Computed values

Formula & Case & Theory & Remark & Initial-state O 1s binding-energy shift (relative to its element's mean in the defect-free film) [eV] & Initial-state O 1s binding-energy shift (relative to the same atom without the defect) [eV] \\
\hline
a-InGaZnO$_4$ model prepared by cooling at 270 K/ps & O atom (bonded to 2 In, 1 Ga and 1 Zn; 2.96 Å from the defect) at interstitial H (charge -1; as H on metal; nearest metals Zn at 1.7 Å, In at 1.8 Å, Zn at 2.9 Å, Ga at 3.2 Å and In at 3.4 Å) & r2SCAN & not checked against measurements; a learned potential made the glass; usually not the lowest form at this charge; includes a lasting rearrangement of the glass; without the cell's charged background, about 0.2 eV higher per unit of positive charge; with the core hole its sign may differ & -0.02 & 0.22 \\